Relaxed structures from a DFT study of an In vacancy near the interface of pseudomorphic In0.5Ga0.5As on InP(001)

They can include metastable forms and reference structures, such as a clean host or a free molecule. Learned potentials proposed many of the starting structures, and made any amorphous part.

A periodic cell (As56Ga24In71P40, charge -3), relaxed in HSE06:
191
Lattice="11.8138 0 0 0 11.8138 0 0 0 35.5036" pbc="T T T"
As 4.376 1.563 0.748
As 10.283 1.564 0.749
As 1.53 4.343 0.748
As 7.437 4.344 0.748
As 4.376 7.47 0.748
As 10.283 7.47 0.748
As 1.53 10.251 0.748
As 7.437 10.251 0.748
In 0 0.001 2.208
In 5.907 0 2.208
Ga 2.953 2.953 2.235
Ga 8.86 2.954 2.235
In 5.906 5.907 2.208
In 11.812 5.906 2.207
Ga 2.953 8.86 2.235
Ga 8.86 8.861 2.235
As 1.597 1.463 3.687
As 7.504 1.464 3.685
As 4.309 4.443 3.685
As 10.215 4.444 3.687
As 1.596 7.37 3.685
As 7.504 7.371 3.685
As 4.309 10.35 3.685
As 10.216 10.351 3.685
Ga 8.862 0.003 5.182
In 0 2.953 5.166
In 5.906 2.953 5.164
Ga 2.951 5.904 5.182
Ga 8.859 5.908 5.184
In -0.001 8.86 5.163
In 5.906 8.86 5.165
Ga 2.954 11.812 5.184
As 4.322 1.473 6.633
As 10.231 1.472 6.636
As 1.581 4.435 6.636
As 7.49 4.434 6.633
As 4.321 7.377 6.63
As 10.229 7.382 6.634
As 1.584 10.339 6.634
As 7.492 10.343 6.63
In 5.912 0.004 8.141
Ga 2.949 2.949 8.118
Ga 8.864 2.958 8.118
In 5.901 5.903 8.141
In 11.81 5.909 8.146
Ga 2.95 8.853 8.116
Ga 8.862 8.868 8.116
In 0.002 11.812 8.146
As 1.59 1.488 9.587
As 7.506 1.492 9.582
As 4.307 4.415 9.582
As 10.223 4.419 9.587
As 1.587 7.397 9.59
As 7.497 7.398 9.572
As 4.315 10.322 9.572
As 10.225 10.324 9.59
Ga 8.885 0.023 11.08
In -0.001 2.954 11.113
In 5.906 2.954 11.091
Ga 2.928 5.884 11.08
Ga 8.856 5.918 11.067
In -0.001 8.86 11.116
In 5.906 8.861 11.085
Ga 2.957 11.803 11.067
As 4.321 1.452 12.519
As 7.491 4.455 12.518
As 10.24 7.343 12.545
As 4.312 7.361 12.512
As 1.572 10.378 12.544
As 7.5 10.36 12.512
As 10.231 1.472 12.562
As 1.581 4.436 12.562
In 5.919 0.008 14.04
Ga 2.894 2.854 14.042
Ga 8.919 3.054 14.042
In 5.894 5.9 14.041
Ga 2.932 8.845 13.974
Ga 8.881 8.877 13.974
In 0.086 0.109 14.134
In 11.726 5.798 14.134
As 7.528 1.516 15.442
As 4.284 4.392 15.443
As 1.586 7.374 15.443
As 7.512 7.418 15.436
As 4.3 10.304 15.436
As 10.227 10.347 15.442
As 1.452 1.715 15.665
As 10.36 4.193 15.665
Ga 2.893 0.071 16.78
Ga 8.919 5.837 16.78
In 5.906 2.954 16.932
In -0.001 8.861 16.926
In 5.907 8.861 16.936
Ga 8.962 0.105 16.954
Ga 2.851 5.803 16.954
As 10.523 1.634 18.094
As 1.29 4.274 18.095
As 4.347 1.381 18.343
As 7.466 4.527 18.343
As 4.347 7.269 18.329
As 10.273 7.265 18.336
As 1.54 10.457 18.336
As 7.466 10.454 18.329
In 11.722 0.095 19.81
In 8.96 2.876 19.766
In 2.854 3.033 19.766
In 0.091 5.814 19.811
In 5.909 0.012 19.912
In 5.905 5.896 19.912
In 2.943 8.866 19.861
In 8.87 8.857 19.86
P 1.464 1.498 21.343
P 10.349 4.411 21.344
P 7.404 1.514 21.353
P 4.409 4.395 21.354
P 1.46 7.386 21.354
P 7.377 7.404 21.382
P 4.436 10.318 21.381
P 10.354 10.337 21.354
In 2.936 0.017 22.787
In 8.861 0.002 22.794
In 0 2.954 22.813
In 5.907 2.954 22.817
In 2.952 5.907 22.794
In 8.877 5.891 22.788
In 0 8.861 22.818
In 5.907 8.861 22.852
P 4.426 1.472 24.314
P 10.334 1.473 24.318
P 1.479 4.436 24.318
P 7.387 4.437 24.314
P 4.421 7.374 24.327
P 10.333 7.379 24.315
P 1.48 10.344 24.315
P 7.392 10.348 24.327
In 5.904 0.004 25.776
In 11.812 0 25.772
In 2.954 2.956 25.77
In 8.859 2.953 25.77
In 0.001 5.908 25.772
In 5.91 5.904 25.776
In 2.949 8.864 25.776
In 8.864 8.859 25.776
P 1.476 1.477 27.272
P 7.382 1.478 27.276
P 4.431 4.43 27.276
P 10.337 4.431 27.272
P 1.474 7.384 27.276
P 7.383 7.383 27.275
P 4.43 10.338 27.275
P 10.339 10.338 27.276
In 2.952 0.002 28.738
In 8.86 0.001 28.738
In 0 2.954 28.734
In 5.907 2.954 28.739
In 2.953 5.907 28.738
In 8.861 5.906 28.738
In 0 8.861 28.739
In 5.907 8.861 28.737
P 4.425 1.484 30.231
P 10.332 1.485 30.229
P 1.481 4.423 30.229
P 7.388 4.424 30.231
P 4.425 7.391 30.23
P 10.332 7.391 30.231
P 1.482 10.331 30.231
P 7.388 10.331 30.23
In -0.001 0.001 31.684
In 5.907 0 31.684
In 2.952 2.954 31.719
In 8.861 2.954 31.719
In 0 5.907 31.684
In 5.907 5.907 31.684
In 2.953 8.861 31.719
In 8.86 8.861 31.719
P 1.47 1.456 33.187
P 7.378 1.456 33.187
P 4.435 4.451 33.187
P 10.343 4.451 33.187
P 1.471 7.363 33.187
P 7.377 7.363 33.187
P 4.436 10.358 33.187
P 10.342 10.358 33.187
In 0 2.954 34.645
In 5.906 2.954 34.645
In 0 8.861 34.645
In 5.906 8.861 34.646
In 2.953 0 34.691
In 8.86 0 34.692
In 2.953 5.907 34.692
In 8.86 5.907 34.691

A periodic cell (As56Ga24In71P40, charge -1), relaxed in HSE06:
191
Lattice="11.8138 0 0 0 11.8138 0 0 0 35.5036" pbc="T T T"
As 4.376 1.565 0.749
As 10.284 1.564 0.748
As 1.532 4.343 0.749
As 7.439 4.342 0.749
As 4.377 7.472 0.749
As 10.284 7.47 0.749
As 7.438 10.248 0.749
As 1.532 10.25 0.749
In 0.003 0.002 2.198
In 5.908 0 2.197
Ga 2.955 2.955 2.229
Ga 8.864 2.953 2.229
In 0.003 5.907 2.199
In 5.911 5.909 2.197
Ga 2.957 8.862 2.228
Ga 8.862 8.858 2.227
As 1.6 1.464 3.685
As 7.508 1.459 3.681
As 4.315 4.446 3.681
As 10.224 4.442 3.686
As 1.603 7.369 3.682
As 7.509 7.367 3.686
As 10.221 10.35 3.679
As 4.314 10.352 3.686
In 5.913 2.954 5.142
In 0.006 8.861 5.143
In 5.914 8.861 5.15
Ga 2.958 0.003 5.17
In 0.006 2.952 5.156
Ga 2.963 5.91 5.167
Ga 8.869 5.904 5.17
Ga 8.865 11.809 5.165
As 4.332 1.479 6.625
As 10.233 1.464 6.627
As 1.599 4.435 6.629
As 7.501 4.424 6.625
As 4.332 7.382 6.63
As 10.24 7.382 6.625
As 1.589 10.339 6.625
As 7.501 10.336 6.631
In 5.916 0.004 8.114
Ga 8.863 2.937 8.095
Ga 2.971 2.96 8.098
In 0.017 5.913 8.114
In 5.923 5.904 8.113
Ga 2.963 8.868 8.092
Ga 8.874 8.856 8.098
In 0.002 11.805 8.122
As 10.241 4.404 9.547
As 1.6 1.491 9.559
As 7.497 1.482 9.589
As 4.345 4.419 9.584
As 1.604 7.407 9.575
As 7.515 7.387 9.572
As 4.325 10.333 9.569
As 10.232 10.313 9.587
Ga 2.963 0.016 11.031
Ga 2.986 5.929 11.026
Ga 8.887 5.882 11.015
Ga 8.856 11.794 11.05
In 0.011 2.949 11.054
In 5.918 2.948 11.109
In 0.013 8.855 11.095
In 5.926 8.869 11.053
As 10.241 1.45 12.495
As 7.544 4.449 12.533
As 1.609 4.465 12.481
As 10.248 7.307 12.513
As 4.347 7.382 12.52
As 7.494 10.334 12.538
As 1.605 10.385 12.523
As 4.304 1.455 12.551
Ga 8.868 2.899 13.98
Ga 2.958 3.014 13.963
In 0.071 5.91 14.033
In 5.947 5.92 14.021
Ga 8.895 8.814 13.957
Ga 2.985 8.897 13.963
In 11.775 11.786 14.036
In 5.931 0.014 14.061
As 10.174 10.289 15.427
As 7.576 1.462 15.473
As 1.499 1.621 15.475
As 10.366 4.303 15.494
As 4.36 4.405 15.454
As 7.552 7.366 15.492
As 1.627 7.459 15.456
As 4.284 10.347 15.492
Ga 2.973 5.916 16.841
Ga 2.866 0.04 16.941
In 5.983 2.926 16.928
In 11.801 8.919 16.921
As 11.702 2.789 17
Ga 8.915 5.819 16.953
In 5.948 8.89 16.986
Ga 9.302 0.292 17.061
As 1.449 4.434 18.172
As 4.381 1.39 18.348
As 7.542 10.523 18.272
As 7.633 4.314 18.446
As 4.353 7.288 18.374
As 10.282 7.313 18.358
As 1.301 10.638 18.427
In 11.337 0.448 19.855
In 9.245 2.596 19.936
In 2.891 2.928 19.86
In 5.975 5.827 19.909
In 11.79 5.852 19.898
In 8.809 8.9 19.882
In 2.853 8.955 19.859
In 5.944 11.77 19.914
P 4.403 4.402 21.339
P 1.451 7.391 21.335
P 10.314 10.367 21.346
P 1.41 1.494 21.362
P 7.383 1.482 21.378
P 10.348 4.416 21.421
P 7.364 7.394 21.375
P 4.409 10.326 21.369
In 2.921 0.019 22.806
In 5.894 2.949 22.832
In 2.95 5.921 22.809
In 8.854 5.919 22.839
In 11.791 8.885 22.808
In 0.032 2.985 22.893
In 5.876 8.852 22.851
In 8.818 11.784 22.852
P 4.41 1.475 24.317
P 10.322 1.474 24.316
P 7.369 4.435 24.316
P 4.409 7.376 24.33
P 10.329 7.406 24.32
P 1.464 10.343 24.308
P 7.351 10.322 24.347
P 1.5 4.467 24.352
In 5.883 0.005 25.797
In 11.798 0.003 25.784
In 2.957 2.959 25.803
In 8.851 2.952 25.784
In 5.898 5.904 25.795
In 11.804 5.93 25.795
In 2.933 8.869 25.789
In 8.849 8.861 25.805
P 1.466 1.477 27.272
P 7.372 1.479 27.276
P 4.429 4.434 27.29
P 10.328 4.437 27.268
P 1.467 7.394 27.287
P 7.372 7.38 27.283
P 4.413 10.339 27.281
P 10.329 10.344 27.281
In 11.805 2.958 28.74
In 5.896 8.863 28.748
In 2.94 0.005 28.752
In 8.851 0.006 28.75
In 5.905 2.954 28.755
In 2.945 5.912 28.753
In 8.854 5.906 28.752
In 11.804 8.869 28.755
P 4.419 1.485 30.233
P 10.327 1.489 30.231
P 1.473 4.424 30.23
P 7.385 4.424 30.238
P 4.419 7.394 30.236
P 10.325 7.392 30.233
P 1.474 10.335 30.238
P 7.381 10.332 30.231
In 5.901 0.002 31.689
In 11.806 0.006 31.69
In 2.948 2.956 31.723
In 8.858 2.955 31.727
In 5.902 5.909 31.689
In 11.809 5.909 31.688
In 2.948 8.864 31.726
In 8.854 8.863 31.724
P 1.468 1.458 33.189
P 7.375 1.456 33.189
P 4.433 4.452 33.188
P 10.341 4.452 33.19
P 1.467 7.363 33.189
P 7.375 7.364 33.189
P 4.433 10.36 33.19
P 10.338 10.359 33.188
In -0.001 2.956 34.645
In 5.905 2.955 34.644
In 5.905 8.862 34.644
In 11.812 8.863 34.644
In 2.951 0.003 34.69
In 8.858 0.001 34.691
In 2.952 5.909 34.691
In 8.859 5.908 34.69

A periodic cell (As112Ga48In143P80, charge +3), relaxed in HSE06:
383
Lattice="11.8138 11.8138 0 -11.8138 11.8138 0 0 0 35.5036" pbc="T T T"
As -1.537 1.569 0.744
As 1.535 4.337 0.743
As -7.444 7.476 0.743
As -1.538 7.478 0.744
As 4.37 7.476 0.746
As -4.373 10.245 0.742
As 1.532 10.246 0.747
As 7.44 10.243 0.746
As -7.442 13.382 0.743
As -1.537 13.382 0.744
As 4.367 13.383 0.748
As -4.372 16.15 0.745
As 1.533 16.151 0.745
As 7.439 16.152 0.744
As -1.536 19.286 0.746
As 1.535 22.056 0.743
Ga 2.952 2.952 2.221
In -0.002 5.907 2.167
In 5.905 5.905 2.169
Ga -2.957 8.861 2.223
Ga 2.95 8.86 2.222
Ga 8.857 8.856 2.224
In -5.908 11.813 2.17
In -0.004 11.816 2.173
In 5.902 11.811 2.171
In 11.812 11.811 2.168
Ga -2.956 14.763 2.224
Ga 2.947 14.767 2.227
Ga 8.856 14.766 2.22
In -0.003 17.717 2.174
In 5.903 17.72 2.171
Ga 2.952 20.672 2.223
As -1.601 4.455 3.665
As 4.308 4.453 3.667
As -4.316 7.361 3.67
As 1.593 7.358 3.668
As -7.506 10.361 3.669
As -1.604 10.364 3.67
As 4.304 10.36 3.671
As 10.215 10.358 3.667
As -10.218 13.263 3.667
As -4.313 13.263 3.672
As 1.588 13.268 3.677
As 7.5 13.264 3.667
As -1.599 16.262 3.672
As 4.303 16.271 3.67
As -4.314 19.169 3.672
As 1.595 19.171 3.671
In -0.005 2.952 5.097
Ga -2.958 5.906 5.144
Ga 2.952 5.906 5.145
In -5.912 8.861 5.109
In -0.004 8.863 5.099
In 5.898 8.856 5.105
Ga -8.863 11.812 5.149
Ga 8.853 11.806 5.143
In -5.911 14.765 5.105
In -0.009 14.765 5.121
In 5.897 14.763 5.098
Ga -2.958 17.712 5.149
In -0.003 20.671 5.104
Ga -2.959 11.813 5.157
Ga 2.945 11.812 5.151
Ga 2.948 17.721 5.156
As -4.333 4.421 6.596
As 1.583 4.416 6.597
As -1.592 7.397 6.599
As 4.314 7.388 6.609
As -10.23 10.324 6.603
As -4.331 10.329 6.613
As 1.575 10.325 6.607
As 7.486 10.322 6.601
As -7.494 13.297 6.605
As -1.597 13.296 6.621
As 4.314 13.301 6.603
As 10.226 13.294 6.595
As -4.328 16.228 6.606
As 1.577 16.239 6.614
As -1.585 19.197 6.598
As 4.315 19.213 6.611
In 0.006 5.918 8.038
Ga 8.841 14.751 8.038
Ga -2.964 20.653 8.049
Ga 2.948 2.951 8.059
In 5.906 5.904 8.06
Ga -2.957 8.861 8.064
Ga 2.947 8.861 8.064
In -5.914 11.817 8.073
In -0.004 11.81 8.071
In 5.893 11.805 8.051
In 11.811 11.81 8.051
Ga -2.968 14.767 8.081
Ga 2.942 14.762 8.066
In -0.004 17.728 8.076
In 5.9 17.72 8.055
Ga 2.946 20.678 8.078
As -1.6 4.431 9.499
As 4.317 4.419 9.54
As -4.329 7.388 9.543
As 1.579 7.378 9.549
As 4.308 10.334 9.54
As 10.23 10.307 9.513
As -10.223 13.281 9.537
As 1.585 13.287 9.548
As 7.489 13.282 9.535
As -1.599 16.247 9.543
As 4.299 16.259 9.537
As -4.32 19.189 9.542
As -7.509 10.348 9.557
As -1.609 10.339 9.554
As -4.338 13.293 9.565
As 1.584 19.21 9.561
In -0.022 2.957 10.942
Ga -2.954 5.888 10.946
Ga 8.833 11.743 10.94
Ga 2.978 5.914 10.979
In -5.916 8.867 11.009
In -0.007 8.871 11.002
In 5.897 8.852 10.991
Ga -8.87 11.82 11.023
Ga -2.962 11.827 11.016
Ga 2.947 11.807 10.998
In 5.866 14.749 10.97
In -5.928 14.768 11.04
In -0.008 14.771 10.999
Ga -2.958 17.717 11.004
Ga 2.94 17.725 11.014
In -0.007 20.684 11.031
As 10.262 13.21 12.407
As 1.598 4.379 12.455
As -4.353 4.473 12.467
As -1.655 7.373 12.498
As 4.321 7.371 12.487
As 1.58 10.341 12.491
As 7.485 10.33 12.477
As -10.239 10.374 12.516
As -4.34 10.355 12.488
As -7.534 13.289 12.53
As -1.59 13.293 12.482
As 4.314 13.278 12.485
As -4.322 16.25 12.488
As 1.573 16.253 12.479
As -1.588 19.183 12.484
As 4.312 19.206 12.487
Ga 8.55 14.435 13.569
In 0.279 6.188 13.707
Ga 2.991 8.892 13.923
Ga -2.95 14.774 13.936
Ga 2.926 14.759 13.915
Ga -2.964 20.653 13.919
Ga 2.938 20.679 13.948
Ga 2.944 2.967 14.002
Ga -2.957 8.93 13.959
In -5.91 11.83 13.989
In 0.006 11.84 13.959
In 5.891 11.79 13.954
In 11.802 11.816 14.03
In -5.89 17.73 13.967
In -0.007 17.716 13.975
In 5.841 17.711 13.992
As 4.337 4.406 15.428
As -4.367 7.456 15.396
As 4.322 10.321 15.448
As 10.224 10.282 15.418
As -7.545 10.358 15.425
As -1.601 10.361 15.426
As -4.308 13.322 15.427
As 1.592 13.321 15.428
As 7.501 13.324 15.439
As -1.597 16.221 15.426
As 4.257 16.226 15.421
As -4.304 19.217 15.432
As 1.59 19.219 15.424
As 1.631 7.452 15.486
As 1.532 1.55 15.567
As -0.024 3.047 16.793
Ga 8.943 11.832 16.828
Ga 2.957 5.849 16.86
In -0.01 8.941 16.914
In 5.929 8.861 16.927
Ga -2.962 11.843 16.892
Ga 2.954 11.836 16.869
In -5.883 14.768 16.937
In -0.005 14.775 16.924
In 5.855 14.799 16.892
Ga -2.946 17.715 16.874
Ga 2.926 17.733 16.89
In 0.002 20.65 16.935
In -5.971 8.921 16.951
Ga -8.86 11.807 16.96
Ga -3.281 6.304 17.217
As -1.349 1.494 18.246
As 1.478 4.358 18.287
As 4.355 7.267 18.348
As 7.493 10.476 18.335
As -4.383 4.502 18.363
As -1.486 7.351 18.402
As -10.272 10.391 18.376
As -4.365 10.429 18.361
As 1.551 10.448 18.363
As -7.406 13.191 18.372
As -1.532 13.208 18.363
As 4.386 13.207 18.352
As -4.362 16.34 18.362
As 1.529 16.336 18.362
As -1.536 19.098 18.361
As 4.372 19.1 18.362
In -2.866 2.974 19.898
In 2.963 8.858 19.911
In 8.874 8.871 19.91
In -8.838 14.705 19.947
In -2.947 14.772 19.93
In 2.955 14.773 19.917
In 0.001 5.834 19.956
In -2.959 8.913 19.981
In -11.747 11.825 19.969
In -5.885 11.803 19.996
In 0.007 11.832 19.97
In 5.929 11.821 19.952
In -5.899 17.721 19.964
In 0 17.719 19.976
In 5.885 17.732 20.004
In 2.967 20.655 19.954
P 1.487 1.492 21.45
P -1.458 4.407 21.441
P -4.428 7.405 21.419
P 1.475 7.369 21.365
P 7.382 7.419 21.396
P -7.368 10.311 21.424
P -1.449 10.338 21.433
P 4.452 10.32 21.389
P -4.426 13.315 21.421
P 1.482 13.319 21.411
P 7.43 13.327 21.358
P -7.386 16.225 21.393
P -1.468 16.225 21.417
P 4.436 16.216 21.42
P 1.471 19.212 21.422
P -1.459 22.164 21.379
In 0.016 2.948 22.949
In -2.952 5.916 22.899
In 2.958 5.904 22.874
In 0.014 8.837 22.896
In -5.902 8.861 22.932
In 5.914 8.866 22.904
In -8.84 11.799 22.908
In -2.947 11.827 22.898
In 2.968 11.814 22.864
In 8.874 11.824 22.868
In -5.909 14.77 22.909
In 0.007 14.771 22.913
In 5.942 14.766 22.892
In -2.952 17.73 22.87
In 2.955 17.72 22.891
In 0.003 20.693 22.901
P 4.43 7.381 24.345
P 1.495 10.332 24.335
P 7.398 10.354 24.343
P 4.45 13.284 24.335
P -4.426 16.258 24.348
P -1.479 19.205 24.344
P -4.416 4.433 24.361
P 1.494 4.444 24.368
P -1.468 7.378 24.361
P -10.331 10.34 24.367
P -4.416 10.345 24.366
P -7.378 13.288 24.367
P -1.469 13.291 24.365
P 10.335 13.281 24.368
P 1.487 16.249 24.363
P 4.431 19.187 24.366
In -2.947 2.953 25.849
In -5.901 5.903 25.844
In 5.909 5.911 25.833
In -8.857 8.857 25.846
In -2.943 8.862 25.844
In 2.961 8.861 25.833
In 8.865 8.867 25.831
In -11.808 11.812 25.85
In -5.898 11.815 25.847
In 0.013 11.804 25.827
In 5.916 11.816 25.833
In -8.851 14.768 25.849
In -2.952 14.776 25.834
In 2.971 14.762 25.826
In 0.001 17.73 25.83
In 0.008 5.908 25.85
P 1.48 1.478 27.308
P -1.469 4.431 27.309
P -4.424 7.382 27.302
P 1.485 7.388 27.304
P 7.386 7.389 27.295
P -7.378 10.338 27.305
P -1.464 10.339 27.301
P 4.439 10.339 27.295
P -4.423 13.296 27.303
P 1.488 13.286 27.289
P 7.386 13.289 27.305
P -7.375 16.25 27.305
P 4.437 16.239 27.302
P -1.472 16.251 27.296
P 1.476 19.196 27.305
P -1.474 22.15 27.306
In 0.004 2.953 28.787
In -2.95 5.907 28.786
In 2.959 5.909 28.784
In -5.902 8.859 28.78
In 0.007 8.861 28.782
In 5.911 8.862 28.777
In -8.856 11.813 28.785
In -2.945 11.816 28.778
In 2.96 11.813 28.777
In 8.863 11.813 28.785
In -5.901 14.769 28.781
In 0.007 14.766 28.765
In 5.911 14.765 28.783
In -2.951 17.725 28.776
In 2.956 17.717 28.779
In 0.002 20.673 28.782
P -4.422 4.422 30.25
P 1.486 4.425 30.25
P -7.386 7.389 30.245
P -1.477 7.392 30.249
P 4.43 7.394 30.248
P -10.33 10.33 30.249
P -4.419 10.331 30.244
P 1.488 10.332 30.247
P 7.39 10.329 30.249
P -7.385 13.3 30.248
P -1.474 13.301 30.241
P 4.427 13.296 30.248
P -4.42 16.241 30.246
P 1.483 16.233 30.243
P -1.481 19.205 30.248
P -1.48 1.484 30.251
In -2.953 2.953 31.743
In -5.906 5.906 31.703
In 0.002 5.908 31.705
In 5.91 5.908 31.702
In -8.858 8.858 31.739
In -2.951 8.861 31.739
In 2.956 8.861 31.741
In 8.861 8.859 31.741
In -11.812 11.812 31.705
In -5.903 11.813 31.7
In 0.003 11.816 31.7
In 5.908 11.813 31.704
In -8.857 14.767 31.741
In -2.949 14.768 31.735
In 2.954 14.766 31.738
In 0.001 17.718 31.699
P -1.47 4.452 33.196
P 4.439 4.452 33.194
P -4.435 7.363 33.193
P 1.472 7.364 33.195
P -7.376 10.358 33.192
P -1.469 10.36 33.192
P 4.437 10.359 33.197
P 10.343 10.357 33.196
P -10.341 13.269 33.195
P -4.433 13.27 33.191
P 1.471 13.269 33.195
P 7.377 13.269 33.197
P -1.469 16.265 33.193
P 4.435 16.264 33.194
P -4.435 19.176 33.196
P 1.471 19.174 33.192
In 0 2.952 34.642
In -5.907 8.86 34.641
In -0.001 8.862 34.642
In 5.906 8.859 34.644
In -5.905 14.766 34.641
In -0.001 14.766 34.642
In 5.904 14.766 34.644
In 0 20.67 34.643
In -2.955 5.907 34.69
In 2.954 5.907 34.689
In -8.859 11.812 34.689
In -2.953 11.814 34.687
In 2.952 11.814 34.691
In 8.859 11.812 34.691
In -2.953 17.718 34.69
In 2.952 17.719 34.69
